DFT results

At the r²SCAN shifted to the HSE06 gap level, TlCuSe2O8 [R-3, #148] shows a refractive index at 589 nm (across c) of 2.34 and a refractive index at 589 nm (along c) of 2.42.